At the r2SCAN+rVV10 and r2SCAN level, BiIn3S4 (Cc) shows a maximum longitudinal piezoelectric stress coefficient of 0.73 C m⁻², a largest longitudinal piezoelectric charge coefficient of 19.0 pC/N, a maximum shear piezoelectric coefficient d of 38.6 pC/N, a magnitude of the hydrostatic piezoelectric coefficient dh of 16.7 pC/N, a highest longitudinal piezoelectric coefficient g of 127 mV m/N and a maximum k_t² of 8.1 %.